DFT results

Calculations on Ba2Pt6Si [No. 12] with HISS yield a density of states N(E) averaged over approximately EF ± 0.2 eV of 0.177 states/eV per atom.

With WC, we obtain for MgGaB4 [No. 191] a density of states N(E) averaged over approximately EF ± 0.2 eV of 0.156 states/eV per atom.

With v2-sregTM, we obtain for AlVSe4 [P2/m] a density of states N(E) averaged over approximately EF ± 0.2 eV of 0.430 states/eV per atom, a degree of spin polarisation around EF of 40.75 % and a maximum spin magnetic moment on a single atom of 0.701 μB.

Calculations on rocksalt mercuric telluride [No. 225] (external pressure of 2 GPa) with WC yield a density of states N(E) averaged over approximately EF ± 0.2 eV of 0.536 states/eV per atom and a mean Fermi velocity ⟨vF⟩ of 8.865 10⁵ m/s.

Calculations on BaAu5 [P6/mmm] with LDA (VWN) yield a density of states N(E) averaged over approximately EF ± 0.2 eV of 0.476 states/eV per atom.

Calculations on TiRuNi2Ge2 [No. 99] with PBEsol yield a density of states N(E) averaged over approximately EF ± 0.2 eV of 1.105 states/eV per atom, a C11 of 196.1 GPa, a C12 of 204.8 GPa, a C13 of 175.1 GPa, a C33 of 247.7 GPa and a C44 of 20.26 GPa.

With MVS, we obtain for Sn3S [No. 25] ((001) in-plane biaxial strain of +3%, no out-of-plane cell relaxation) (remark: doubtful: the k-mesh, or the interpolation on it, may be too coarse) a density of states N(E) averaged over approximately EF ± 0.2 eV of 0.310 states/eV per atom and a mean Fermi velocity ⟨vF⟩ of 8.565 10⁵ m/s.

With rSCAN, we obtain for Ti3Au5 [No. 123] a density of states N(E) averaged over approximately EF ± 0.2 eV of 0.614 states/eV per atom, a degree of spin polarisation around EF of 24.29 % and a maximum spin magnetic moment on a single atom of 0.763 μB.